Computed values

Crystal; System; Functional; Remark; Result
initially adsorbate-free GaAs(110) slab with Cl added at an areal density of 3.0 nm⁻²; recoil ejection of As from the surface, kick along the outward normal to the As atom, which has 2 As-Ga and 1 As-As bonds to the surface and lies 0.50 Å below the highest atom, 1.35 nm² cell at 0 K; RPBE on r2SCAN geometries; not checked against measurements; energy to remove a neutral As atom to infinity without relaxation 4.48 eV
Cl/Si0.5Ge0.5(100)-(2×1) at a coverage of 1 Cl per dimer atom; recoil ejection of SiCl from the surface, kick 25° from the outward normal at a random open azimuth to the group SiCl as a whole, which has 3 Si-Ge bonds to the surface and whose Si lies 2.03 Å below the highest atom, 1.22 nm² cell at 0 K; PBEsol on r2SCAN geometries; not checked against measurements; frozen-fragment dissociation energy for loss of neutral SiCl 5.48 eV
clean Si(100)-p(2×2) buckled-dimer surface after addition of 6.8 HBr per nm²; recoil ejection of H from the surface, H atom 1.61 Å below the topmost atom, with 1 H-Si bond to the surface, recoil along the outward surface normal, 1.18 nm² cell, 0 K; r2SCAN+rVV10 on r2SCAN geometries; the same calculation in r2SCAN missed its lab check on differences between elements' cohesive energies; energy to remove a neutral H atom to infinity without relaxation 3.65 eV
H-terminated Ge(111) (one H per surface Ge atom); recoil ejection of H from the surface, hydrogen at the very top of the slab, attached through 1 H–Ge bond, recoiling perpendicularly outward, 0 K, 1.25 nm² cell; RPBE on r2SCAN geometries; the same calculation in r2SCAN missed its lab check on differences between elements' cohesive energies; energy to remove a neutral H atom to infinity without relaxation 2.96 eV
fluorinated MgO(111), with 13.1 bridging F per nm²; recoil ejection of MgF3 from the surface, outward kick normal to the surface on all of MgF3 including shared ligands, 3 Mg-O and 6 F-Mg bonds to the surface, Mg 0.96 Å below the highest atom, A = 0.91 nm², T = 0 K; DFT-r2SCAN; not checked against measurements; frozen-fragment dissociation energy for loss of neutral MgF3 15.04 eV
rearranged form of amorphous InGaZnO4 with OH, then modified (OH replaced by F: 1.7 per nm²); recoil ejection of F from the surface, kick along the outward normal to the F atom, which has 1 F-In bond to the surface and lies 0.55 Å below the highest atom, 1.16 nm² cell at 0 K; DFT-r2SCAN; "not checked against measurements; a learned potential made the glass"; energy to remove a neutral F atom to infinity without relaxation 5.20 eV
(110)-oriented aluminum with 6.7 × 10¹⁴ bromine atoms/cm² added to its bare surface; recoil ejection of AlBr from the surface, whole-group outward normal kick of AlBr (shared ligands counted), surface bonds 7 Al-Al + 1 Al-Br + 1 Br-Al, Al depth 2.24 Å below the highest atom, 0.90 nm² cell at 0 K; PBEsol on r2SCAN geometries; the same calculation in r2SCAN missed its lab check on differences between elements' cohesive energies; frozen-fragment dissociation energy for loss of neutral AlBr 3.07 eV
(110)-oriented molybdenum with 7.2 × 10¹⁴ fluorine atoms/cm² added to its bare surface; recoil ejection of F from the surface, F recoil perpendicular to and away from the surface, outermost site, 3 F–Mo surface bonds, cell area 0.84 nm², 0 K; PBEsol on r2SCAN geometries; the same calculation in r2SCAN missed its lab check on differences between elements' cohesive energies; energy to remove a neutral F atom to infinity without relaxation 5.67 eV
bare In0.5Ga0.5As(110); recoil ejection of Ga from the surface, kick along the outward normal to the Ga atom, which has 3 Ga-As bonds to the surface and lies 0.84 Å below the highest atom, 1.46 nm² cell at 0 K; PBEsol on r2SCAN geometries; not checked against measurements; energy to remove a neutral Ga atom to infinity without relaxation 6.08 eV
bare β-Mo2N(001); recoil ejection of Mo from the surface, molybdenum at a depth of 0.43 Å from the slab's highest atom, attached through 2 Mo–N bonds, recoiling perpendicularly outward, 0 K, 1.44 nm² cell; PBEsol on r2SCAN geometries; not checked against measurements; energy to remove a neutral Mo atom to infinity without relaxation 9.34 eV
aminated monoclinic HfO2(001), with 3.8 bridging NH2 and 3.8 bridging OH per nm², then modified (added HCl: 5.7 per nm²); recoil ejection of NH4 from the surface, kick along the outward normal to the group NH4 as a whole, which has no covalent bonds to the surface and whose N lies 0.54 Å below the highest atom, 1.06 nm² cell at 0 K; RPBE on r2SCAN geometries; "not checked against measurements; it's an ion on the surface but leaves neutral, so this includes moving an electron"; frozen-fragment dissociation energy for loss of neutral NH4 4.75 eV
initially bare diamond(100), with symmetric dimers (2×1), then modified (added F: 2.0 per nm²); recoil ejection of F from the surface, fluorine at the very top of the slab, attached through 1 F–C bond, recoiling perpendicularly outward, 0 K, 1.01 nm² cell; DFT-r2SCAN; this method missed its lab check on differences between elements' cohesive energies; energy to remove a neutral F atom to infinity without relaxation 5.04 eV
amorphous Al2O3 bearing F, in a rearranged configuration; recoil ejection of AlF from the surface, kick along the outward surface normal applied to AlF as a unit, bridging ligands included, 4 Al-O, 1 Al-F and 1 F-Al surface bonds, Al 2.99 Å beneath the topmost atom, 1.11 nm² supercell, T = 0 K; HSE06 on r2SCAN geometries; "not checked against measurements; a learned potential made the glass"; frozen-fragment dissociation energy for loss of neutral AlF 13.35 eV
clean m-ZrO2(-111); recoil ejection of Zr from the surface, zirconium at a depth of 0.90 Å from the slab's highest atom, attached through 6 Zr–O bonds, recoiling perpendicularly outward, 0 K, 1.33 nm² cell; r2SCAN+rVV10 on r2SCAN geometries; "not checked against measurements; the free atom's calculated spin isn't the real one's"; energy to remove a neutral Zr atom to infinity without relaxation 23.86 eV